DFT results

We ran DFT (r2SCAN) on ScBiS₃ (P2₁/m, #11) and found that its volume per atom is 26.0 Å³ per atom.